Simulation summary

Crystal, Case, Theory, Remark, Result
a-InGaZnO (In:Ga:Zn = 4:2:3) with one O atom replaced by F, "O site with Zn–O = 1.94 Å and In–O = 2.12, 2.24, 2.28 Å before defect formation, E_F = E_CBM, chemical potentials from ½F₂ and ½O₂", HISS, a learned potential made the glass; not checked against measurements; one site in one model, "defect formation energy, q = +1 -0.80 eV; defect formation energy, q = -1 -0.53 eV"
CH₃CH₂CH bound to the Si-terminated (210) face of HfSi (unit cell with b < c < a), -, r²SCAN+rVV10//rev-vdW-DF2, the same calculation in rev-vdW-DF2 missed its lab check, formation energy referenced to gas-phase CH₄ and H₂ 1.70 eV
substitutional F at the O site in amorphous InGaZnO₄, "O position, pre-defect bond distances (Å): 1.86 (Ga), 2.17 (In), 2.18 (Zn), 2.19 (Zn), E_C − E_F = 0, ref. ½F₂ and ½O₂", HSE06 (relaxed in HSE06), a learned potential made the glass; not checked against measurements; one site in one model, "defect formation energy, q = -1 0.23 eV"
Ni/Si-terminated NiSi(111) with adsorbed SiHCH₃, -, rev-vdW-DF2, this method missed its lab check, "formation energy relative to CH₄(g), SiH₄(g) and H₂(g) -0.58 eV"
W(OH)Cl₄ on Si-terminated tetragonal WSi₂(112), -, rev-vdW-DF2, "this method missed its lab check; the surface itself rearranges; some starts fell apart, so it may be short-lived", "E_form using solid W and HCl, H₂O and H₂ gases as references -3.72 eV"
NH2 adsorbed on Ir(111) precovered with 7.8 F per nm², 1.03 nm² cell, optB88-vdW//rev-vdW-DF2, the same calculation in rev-vdW-DF2 missed its lab check on clean surfaces, formation energy referenced to gas-phase NH₃ and H₂ -1.04 eV; adsorption energy relative to that on the clean surface (positive = destabilized) -0.57 eV
"surface-bound cyclo-CCHCHCHCH on Si-terminated, (210)-oriented TiSi (unit cell with b < c < a)", -, RPBE//rev-vdW-DF2, the same calculation in rev-vdW-DF2 missed its lab check, formation energy referenced to gas-phase CH₄ and H₂ 6.47 eV
"SiH₂Cl adsorbed on the O-precovered (12.1 nm⁻²), Si-terminated (112) surface of tetragonal MoSi₂", supercell area of 1.24 nm², r²SCAN+rVV10//rev-vdW-DF2, the same calculation in rev-vdW-DF2 missed its lab check on clean surfaces; the surface itself rearranges; the layer has a lower arrangement that the search missed; may include a further rebuilding of the surface, "formation energy relative to SiH₄(g), HCl(g) and H₂(g) -1.10 eV"